DFT results

DFT (r2SCAN) run on polar o-ZrO₂ with 6.25% of the cations replaced by Ge, (111)-oriented film, ε = +1% (biaxial), one Zr₃₀Ge₂O₆₄ special quasirandom structure, monodomain, x1 along the long cell axis, x3 along P referenced to fluorite (remark: not checked against measurements) finished: elastic constant C11 = 243 GPa, elastic constant C22 = 360 GPa, elastic constant C33 = 369 GPa, elastic constant C23 = 126 GPa, elastic constant C13 = 68 GPa, elastic constant C12 = 94 GPa
r²SCAN+rVV10 run on wurtzite AlN with Ca on 8.33% of the cation sites and V on 4.17% of the cation sites, stress-free, one quasi-random Al42Ca4V2N48 cell, single domain (remark: not checked against measurements) finished: elastic constant C11 = 345 GPa, elastic constant C12 = 136 GPa, elastic constant C13 = 117 GPa, elastic constant C33 = 308 GPa, elastic constant C44 = 104 GPa